DFT results

Crystal, Space group, Functional, Volume [Å³ per atom]
Na2GeMoN4, I-4, r2SCAN-L, 14.1